When cubic NiNbSi (F-43m, No. 216) is calculated with GGA-PBEsol, the lattice parameter a is 5.614 Å, the density is 6.744 g/cm3, the mean distance to the closest neighbouring atom is 2.431 Å and the shortest nearest-neighbor distance is 2.431 Å.